compound	space group	method	result	observed
InMo2N3	P63/mmc	r2SCAN meta-GGA	density 8.15 g/cm³; energy above competing phases 69 meV/atom; cohesive energy 5.06 eV/atom; states at Fermi level 0.26 per eV per atom	-
orthorhombic Hf3In2Ga	No. 57	r2SCAN meta-GGA	density 11.19 g/cm³; energy above competing phases 36 meV/atom; cohesive energy 4.79 eV/atom; states at Fermi level 0.45 per eV per atom	-
trigonal ZrTi2C3	No. 164	r2SCAN meta-GGA	density 5.55 g/cm³; energy above competing phases 61 meV/atom; cohesive energy 7.24 eV/atom; states at Fermi level 0.13 per eV per atom	-
monoclinic GaTi4O8	No. 8	r²SCAN+U	density 4.19 g/cm³; states at Fermi level 0.136 per eV per atom	-
monoclinic copper titanate	No. 9	r²SCAN+U	density 5.16 g/cm³; energy above competing phases 77 meV/atom	-
monoclinic Ni15S32	No. 12	r2SCAN meta-GGA	density 4.25 g/cm³; energy above competing phases 19 meV/atom; cohesive energy 3.89 eV/atom; states at Fermi level 0.08 per eV per atom	-
rhombohedral Y2NbO5	No. 166	r2SCAN meta-GGA	density 5.93 g/cm³; energy above competing phases 201 meV/atom; cohesive energy 6.95 eV/atom; states at Fermi level 0.19 per eV per atom	-
rhombohedral Si3B2N6	No. 167	r2SCAN meta-GGA	density 3.07 g/cm³; energy above competing phases 629 meV/atom; cohesive energy 5.70 eV/atom	-
orthorhombic Na2CaMoO4	No. 31	r2SCAN meta-GGA	density 3.54 g/cm³; energy above competing phases 137 meV/atom; cohesive energy 4.83 eV/atom	-
monoclinic InGaTe3	No. 8	r²SCAN+rVV10	density 5.61 g/cm³; cohesive energy 3.02 eV/atom	-
triclinic LaMgNiN3	No. 2	r2SCAN meta-GGA	density 4.82 g/cm³; energy above competing phases 55 meV/atom; cohesive energy 4.84 eV/atom	-
orthorhombic PdCu2Bi	No. 59	r²SCAN+rVV10	density 11.25 g/cm³; energy above competing phases 154 meV/atom; cohesive energy 3.81 eV/atom; states at Fermi level 0.30 per eV per atom	-
trigonal Ga2SnO3	No. 164	r²SCAN+rVV10	density 5.23 g/cm³; energy above competing phases 351 meV/atom; cohesive energy 4.45 eV/atom; states at Fermi level 0.14 per eV per atom	-
monoclinic Ti2WO7	No. 12	r²SCAN+rVV10	density 5.19 g/cm³; energy above competing phases 93 meV/atom; cohesive energy 6.68 eV/atom	-
monoclinic Ag4ZnS3	No. 9	r²SCAN+rVV10	density 6.37 g/cm³; energy above competing phases 59 meV/atom; cohesive energy 3.21 eV/atom	-
Cu12Fe17OsO40	C2/m	r2SCAN meta-GGA	density 5.72 g/cm³; energy above competing phases 49 meV/atom; cohesive energy 4.84 eV/atom	-
monoclinic Sr2In3N2	No. 12	r2SCAN meta-GGA	density 5.89 g/cm³; energy above competing phases 228 meV/atom; cohesive energy 3.25 eV/atom; states at Fermi level 0.21 per eV per atom	-
Cr2Th3N6	I4/mmm	r2SCAN meta-GGA	density 10.15 g/cm³; energy above competing phases 9 meV/atom; cohesive energy 6.35 eV/atom; states at Fermi level 0.24 per eV per atom	-
La2V5Sb3	P-3m1	r²SCAN+rVV10	density 6.33 g/cm³; energy above competing phases 273 meV/atom; cohesive energy 4.61 eV/atom; states at Fermi level 0.58 per eV per atom	-
LiNbO3-type magnesium metagermanate	-	r2SCAN meta-GGA	density 5.09 g/cm³; energy above competing phases 79 meV/atom; cohesive energy 5.09 eV/atom	MgGeO3 (ilmenite, R-3): density 4.97 g/cm³
NiGa	P213	r2SCAN meta-GGA	density 8.72 g/cm³; energy above competing phases 7 meV/atom; cohesive energy 4.14 eV/atom; states at Fermi level 0.34 per eV per atom	-
LiMoO2	R-3m	r²SCAN+U	density 5.53 g/cm³; energy above competing phases -32 meV/atom	-
triclinic Fe7(BF4)2F18	No. 2	r²SCAN+U	density 3.38 g/cm³; energy above competing phases 23 meV/atom; states at Fermi level 0.32 per eV per atom	-
tetragonal Na2CdOF2	No. 139	r²SCAN+rVV10	density 4.77 g/cm³; energy above competing phases 58 meV/atom; cohesive energy 3.74 eV/atom	-
rhombohedral B6Sb	No. 166	r²SCAN+rVV10	density 4.30 g/cm³; cohesive energy 5.80 eV/atom	-
triclinic V4Mo2O13	No. 1	r²SCAN+U	density 4.25 g/cm³; energy above competing phases 101 meV/atom	-
Ni3AlSn	P-3m1	r2SCAN meta-GGA	density 7.87 g/cm³; energy above competing phases 44 meV/atom; cohesive energy 4.52 eV/atom; states at Fermi level 0.48 per eV per atom	-
cubic K4Ag18Te11	No. 225	r²SCAN+rVV10	density 7.14 g/cm³; energy above competing phases -9 meV/atom; cohesive energy 3.02 eV/atom; states at Fermi level 0.02 per eV per atom	-
tetragonal Cu3In3Ga2P2S6	No. 121	r²SCAN+rVV10	density 4.65 g/cm³; energy above competing phases 12 meV/atom; cohesive energy 3.84 eV/atom	-
YFeCo4	F-43m	r2SCAN meta-GGA	density 7.75 g/cm³; energy above competing phases 149 meV/atom; cohesive energy 4.63 eV/atom; states at Fermi level 1.02 per eV per atom	-
monoclinic Ti8C3N2	No. 12	r2SCAN meta-GGA	density 4.74 g/cm³; energy above competing phases 17 meV/atom; cohesive energy 6.55 eV/atom; states at Fermi level 0.44 per eV per atom	-
monoclinic Hf3TaGaSi	No. 5	r2SCAN meta-GGA	density 12.36 g/cm³; energy above competing phases 16 meV/atom; cohesive energy 6.36 eV/atom; states at Fermi level 0.34 per eV per atom	-